MgZnO2 (Pmc21) with 12.5% of the Zn sites occupied by Hf (2.6×10²¹ cm⁻³) (ordered alloy, periodic array of neutral dopants, at the undoped r2SCAN lattice, no spin-orbit coupling) was studied in HSE06 on r2SCAN geometries (remark: not checked against measurements), where its calculated bandgap of the undoped material equals 3.845 eV.